DFT results

MnP-type NiSi, neutral missing Si atom (v_Si), simulation box of 32 atoms by GGA-PBEsol -> mean density of states in a window of roughly ±0.4 eV centred on EF 0.297 states/eV per atom
Mo2V2S5Se3 (space group Pm), neutral V vacancy (next to 1 S and 5 Se), 24-atom cell by vdW-DF2 (remark: doubtful: the cell, or its vacuum, may be too small for this result) -> mean density of states in a window of roughly ±0.4 eV centred on EF 0.383 states/eV per atom
Zr4Se3Te5 (space group Pm) by DFT-LDA -> mean density of states in a window of roughly ±0.4 eV centred on EF 0.310 states/eV per atom
Pd₂AgTe₄ (palladium silver telluride) (space group Fd3̄m), Na substitutional on Ag (Na_Ag), substituted fraction x = 1/8 by PBEsol+SOC -> mean density of states in a window of roughly ±0.4 eV centred on EF 0.579 states/eV per atom
Sr-Ru-Ga compound SrRu₂Ga₅ (space group C2/m) by rVV10 -> mean density of states in a window of roughly ±0.4 eV centred on EF 0.540 states/eV per atom
hexagonal Sb₂Te (space group P3̄m1), Fe substitutional on Sb (Fe_Sb) (site 2 of 3), substituted fraction x = 1/24 by rVV10 -> mean density of states in a window of roughly ±0.4 eV centred on EF 0.290 states/eV per atom, spin polarisation of the electronic states near the Fermi level -15.84 %, cell spin magnetic moment 4.04 Bohr magnetons, largest atomic spin magnetic moment 3.196 Bohr magnetons
Ag6Cu (space group I4/mmm), neutral Ag vacancy (site 2 of 3), 35-atom cell by DFT-LDA -> mean density of states in a window of roughly ±0.4 eV centred on EF 0.265 states/eV per atom
Co-Ga compound CoGa₅ (space group I4/mcm), neutral B interstitial (Bᵢ), simulation box of 24 atoms by mBEEF -> mean density of states in a window of roughly ±0.4 eV centred on EF 0.228 states/eV per atom
Pd-Au-Ga compound Pd₂AuGa₂ (space group P4/mbm), Cu substitutional on Au (Cu_Au), substituted fraction x = 1/6 by HSE06 hybrid DFT -> mean density of states in a window of roughly ±0.4 eV centred on EF 0.231 states/eV per atom
Na-Li-Au compound Na₂LiAu₃ (space group P6₃/mmc), Mg substitutional on Na (Mg_Na), substituted fraction x = 1/12 by GAM -> mean density of states in a window of roughly ±0.4 eV centred on EF 0.293 states/eV per atom
NbMo₃W₂CN₅ (space group Pm) by r2SCAN meta-GGA -> mean density of states in a window of roughly ±0.4 eV centred on EF 0.413 states/eV per atom, NbW₅CN₅–NbMo₅CN₅ mixing energy (Pm endmembers as reference) -13.61 meV atom⁻¹
Cu-Ni-Al compound Cu₂NiAl₃ (space group P4/mmm) by revTPSS -> mean density of states in a window of roughly ±0.4 eV centred on EF 0.222 states/eV per atom
MnNiSe₃S (space group Cm) by rev-vdW-DF2 -> mean density of states in a window of roughly ±0.4 eV centred on EF 0.528 states/eV per atom, spin polarisation of the electronic states near the Fermi level -15.83 %, largest atomic spin magnetic moment 2.627 Bohr magnetons, MnNiS₄–MnNiSe₄ mixing energy (C2/m endmembers as reference) -7.743 meV atom⁻¹
BaCaTa₂O₆ (barium calcium tantalum oxide) (space group P4/mmm), neutral missing O atom (v_O) (6-fold site), simulation box of 30 atoms by r2SCAN meta-GGA -> mean density of states in a window of roughly ±0.4 eV centred on EF 0.242 states/eV per atom
NpSbSe (space group P4/nmm) by AM05+SOC -> mean density of states in a window of roughly ±0.4 eV centred on EF 1.759 states/eV per atom, largest atomic spin magnetic moment 3.328 Bohr magnetons, largest orbital moment magnitude on any atom 3.222 Bohr magnetons
NbWAlC (space group P-3m1), neutral Al-on-Nb antisite, 32-atom cell by MS1 -> mean density of states in a window of roughly ±0.4 eV centred on EF 0.395 states/eV per atom
In₅AlN₂As₄ (space group P3m1), Sn substitutional on As (Sn_As) (site 1 of 4), substituted fraction x = 1/12 by BLYP -> mean density of states in a window of roughly ±0.4 eV centred on EF 0.141 states/eV per atom
Zn-Al compound Zn₄Al₃ (space group P6₃/m) by MS-PBEl -> mean density of states in a window of roughly ±0.4 eV centred on EF 0.349 states/eV per atom
Ti₂MnRh₂CuGa₂ (space group P4̄m2), neutral Mn-on-Rh antisite (Mn_Rh) (8-fold site), simulation box of 32 atoms by HSE06 hybrid DFT -> mean density of states in a window of roughly ±0.4 eV centred on EF 0.257 states/eV per atom
Au-In-Bi compound Au₃In₄Bi₃ (space group P3m1), Zn substitutional on Au (Zn_Au) (next to 3 Au and 4 In), substituted fraction x = 1/9 by HISS -> mean density of states in a window of roughly ±0.4 eV centred on EF 0.323 states/eV per atom
CaNi₄Sb₂ (calcium nickel antimonide) (space group P4₂/mnm), neutral H interstitial (Hᵢ), simulation box of 28 atoms by BLYP -> mean density of states in a window of roughly ±0.4 eV centred on EF 0.815 states/eV per atom
Nb-Co-Al compound NbCo₄Al (space group F4̄3m), Cd substitutional on Al (Cd_Al), substituted fraction x = 1/4 by r2SCAN meta-GGA -> mean density of states in a window of roughly ±0.4 eV centred on EF 0.969 states/eV per atom, spin polarisation of the electronic states near the Fermi level -47.02 %, cell spin magnetic moment 23.72 Bohr magnetons, largest atomic spin magnetic moment 1.694 Bohr magnetons
CaAgZnSi2 (space group I-4m2) by GGA-PBEsol -> mean density of states in a window of roughly ±0.4 eV centred on EF 0.199 states/eV per atom
Sc-Pt-Cu-Al compound Sc₄PtCu₂Al (space group R3̄m), Ag substitutional on Cu (Ag_Cu), substituted fraction x = 1/8 by HSE06 hybrid DFT -> mean density of states in a window of roughly ±0.4 eV centred on EF 0.509 states/eV per atom
Ca-Cu-Al compound Ca₂Cu₇Al₃ (space group P2/m), neutral missing Ca atom (v_Ca), simulation box of 24 atoms by r2SCAN meta-GGA -> mean density of states in a window of roughly ±0.4 eV centred on EF 0.418 states/eV per atom
Ti4TaGe3 (space group C2/c), As substituting for Ge (next to 2 Ge and 8 Ti), 1 in 12 by GGA-PBEsol (remark: doubtful: it relaxed to a cell whose proportions differ from the given one's by over 8%) -> mean density of states in a window of roughly ±0.4 eV centred on EF 0.834 states/eV per atom
Y-Ag-Al compound YAgAl₂ (space group C2/m), neutral missing Y atom (v_Y) (16-fold site), simulation box of 36 atoms by r2SCAN meta-GGA -> mean density of states in a window of roughly ±0.4 eV centred on EF 0.456 states/eV per atom
SrGaSi (strontium gallium silicide) (space group I4₁md) by HSE03 -> mean density of states in a window of roughly ±0.4 eV centred on EF 0.368 states/eV per atom
Au-In compound Au₅In₃ (space group Cmcm), Sn substitutional on In (Sn_In) (7-fold site), substituted fraction x = 1/12 by GGA-PBEsol -> mean density of states in a window of roughly ±0.4 eV centred on EF 0.325 states/eV per atom
Mg₃Y₃AgCuZn (space group P6̄) by SG4 -> mean density of states in a window of roughly ±0.4 eV centred on EF 0.842 states/eV per atom
Sr-Mg-Ag compound Sr₂MgAg (space group P4/mmm), Zn substitutional on Mg (Zn_Mg), substituted fraction x = 1/8 by HSE06 hybrid DFT -> mean density of states in a window of roughly ±0.4 eV centred on EF 0.710 states/eV per atom
fct FePt, Zn substitutional on Fe (Zn_Fe), 25% Zn-doped by HSE06 hybrid DFT -> mean density of states in a window of roughly ±0.4 eV centred on EF 0.326 states/eV per atom, spin polarisation of the electronic states near the Fermi level -47.09 %, cell spin magnetic moment 11.51 Bohr magnetons, largest atomic spin magnetic moment 3.638 Bohr magnetons